Simulation summary

crystal & theory & remark & Δ$_r$H(298 K) [kJ/mol] \\
\hline
the gas-phase insertion MoCp2Cl2 + SiCl2 → Mo(SiCl3)Cp2Cl & r2SCAN-D4//ωB97X-D3(BJ) & the same calculation in ωB97M-V missed its lab check on transition metals' reaction enthalpies & -253.1 \\